Simulation summary

Sn₀.₃₈₁Ti₀.₆₁₉O₂ in No. 136, random alloy
functional: r2SCAN meta-GGA
avg. NN spacing (Sn–O): 2.05 Å
avg. NN spacing (Ti–O): 1.98 Å